Simulation summary

r2SCAN+rVV10 gives trigonal IrTeI [P3m1] a density of 8.86 g/cm³, a decomposition energy (negative if stable) of 58 meV per atom and a cohesive energy of 4.05 eV atom⁻¹.
DFT-r2SCAN predicts that trigonal Ba2Mg2WSb2O12 [P312] has a density of 5.39 g/cm³, a decomposition energy (negative if stable) of 78 meV per atom and a cohesive energy of 5.32 eV atom⁻¹.
DFT-r2SCAN predicts that tetragonal Li2CaP2 [I4/mmm] has a density of 2.24 g/cm³, a decomposition energy (negative if stable) of 19 meV per atom, a cohesive energy of 3.36 eV atom⁻¹ and a DOS at E_F of 0.03 per eV per atom.
r2SCAN+rVV10 predicts that hexagonal ScCuGe [P-62m] has a density of 6.29 g/cm³, a decomposition energy (negative if stable) of -63 meV per atom, a cohesive energy of 4.86 eV atom⁻¹ and a DOS at E_F of 0.15 per eV per atom.